## heavily Be-doped 4H-SiC (P6_3mc) with 6.25% substitution on the C sublattice (3.0×10²¹ cm⁻³), periodic neutral impurity centers of 3m symmetry, pseudo-cubic site with a first shell of 4 Si, pristine r2SCAN lattice vectors, non-SOC calculation
DFT-r2SCAN results
remark: not checked against measurements; another form is close in energy, and other methods may prefer it; the valence band edge is ill-defined
calculated mean position of the majority-spin Be p level in the band gap with respect to the valence band top: 0.68 eV
calculated onset of the majority-spin Be p-derived gap state above the VBM: 0.10 eV
calculated E_top(Be p, majority spin, in gap) − E_VBM: 1.01 eV
electron filling of the majority-spin beryllium p level in the bandgap: 96 %
fraction of the majority-spin Be p in-gap state localized on Be: 29 %